Calculated properties

At the r2SCAN+rVV10 with HSE06 band edges level, cubic TiC (100) deposited on cubic MgO (100), fit 2 (remark: this method failed a lab check: a barrier's change between two metals on one substrate) shows an n-type barrier height of 4.25 eV and a p-type barrier height of 2.45 eV. According to r2SCAN+rVV10, cubic BaZrO3 (100) deposited on cubic Ge (100) has a shortest interatomic distance across the interface of 2.02 Å and an interfacial dipole shift of -4.03 eV. At the HSE06 with r2SCAN's spin-orbit shift level, In2Se3-oct on WSeS shows a computed Eg(WSeS) of 1.90 eV and a computed Eg(In2Se3-oct) of 1.50 eV. According to r2SCAN meta-GGA, BeZn2P2 (P1) has a total magnetic moment per atom of 0.00 μB/atom.